We ran r²SCAN+rVV10 on a surface N atom (bonded to H and Si, and to Si of the adsorbate; donating an H bond to N; 0.1 Å below the adsorbate-free surface's top heavy atom) beside the adsorbed product of the step N-H* + SiCl4 → N-SiCl3* + HCl on β-Si3N4 (0001) with surface densities of 6.0 nm⁻² for NH2 and 6.0 nm⁻² for NH (areal coverage of 0.67 per square nanometer) (remark: the product may have lower forms) and found that its bond length N-H is 1.04 Å, its bond length N-Si is 1.74 Å, its bond length N-Si (to the adsorbate) is 1.66 Å and its hydrogen-bond length from H to its acceptor (donated to N) is 1.78 Å.